Simulation summary

| compound | symmetry | system | functional | remark | result |
|---|---|---|---|---|---|
| rock-salt TaC | Fm-3m | As substituting for Ta, 1 in 27 | HSE | - | substitution energy 5.23 eV |
| MgLa2Ni4Ge3 | P-4m2 | neutral Ge vacancy (4-fold site), 30-atom cell, from the pure elements | HSE | doubtful: it includes the strain energy of another functional's geometry | ΔEf 3.10 eV |
| CoAu5 | - | (101) film, about 11 Å thick ({331} on the underlying cubic axes) | GGA-PBEsol | - | cell length a 2.860 Å; unit-cell parameter b 12.07 Å; mean nearest-neighbor separation 2.645 Å; out-of-plane distance between the outermost atoms 10.06 Å |
| In2SeS | P63mc | Sn substituting for In (site 1 of 4), 1 in 24 | BEEF-vdW | doubtful: the moment doesn't fit the electron count, so bands are partly filled on this k-mesh | net magnetic moment of the simulation cell (spin only) 0.871 μ_B; largest local spin magnetic moment μ_spin 0.143 μ_B |
| cubic trivanadium silicide | - | - | mBEEF | - | N(E) within ~0.4 eV of EF 1.216 states/eV per atom |
| Ba4Ru4As3PF4 | I4mm | - | vdW-DF-C09 | doubtful: it includes the strain energy of another functional's geometry | ΔE_mix vs. P4/nmm BaRuPF and P4/nmm BaRuAsF -1.412 meV/atom |
| NiRuW2 (100) surface | I4/mmm, tetragonal | 7.6 Å thin film | HSE | - | electron work function 4.59 eV |
| Heusler AlCo2Nb | - | Mg replacing Co, 25% Mg substitution | r²SCAN | - | N(E) within ~0.4 eV of EF 0.322 states/eV per atom; spin polarization around the Fermi energy 67.37 %; net magnetic moment of the simulation cell (spin only) 2.995 μ_B; largest local spin magnetic moment μ_spin 1.449 μ_B |
| Cd2HgZn5S8 | P1 | neutral Zn vacancy (site 4 of 5), 32-atom cell | v2-sregTM | - | calculated largest gap near EF 1.693 eV; calculated E_LUMO − E_HOMO 0.000 eV |
| SnMn2S6 | C2/m, monoclinic | 2D form, thickness of 2 layers | HISS | - | magnetic moment per atom 0.67 μ_B/atom |
| Sc5RhIn4 | P4/mmm | (110) surface, 8.9 Å film | HSE | - | calculated band-gap energy 0.00 eV |
| MnFrBr3 | P63/mmc, hexagonal | Cl replacing Br, substituted fraction x = 1/18 | r²SCAN | not the ground state | cell length a 7.764 Å; cell parameter along the c axis 6.527 Å; doped-site bond distance d_avg, averaged over the 2 nearest neighbours 2.528 Å; change in average atomic volume -0.585 % |
| Ni5Ru (001) surface | Pmmn, orthorhombic | 10.0 Å thin film | r2SCAN+rVV10 | - | calculated band-gap energy 0.00 eV |
| PdTeSe (010) surface | P21/m, monoclinic | 9.8 Å thin film | HSE12s | - | electron work function 4.85 eV |
| MnCa2I6 | - | 2D form | HLE16 | - | calculated largest gap near EF 3.065 eV; calculated E_LUMO − E_HOMO 3.065 eV |
| LaSb5O12 | R-3m, rhombohedral | Pb replacing Sb (6-fold site), substituted fraction x = 1/10 | r2SCAN+rVV10 | - | substitution energy 4.38 eV |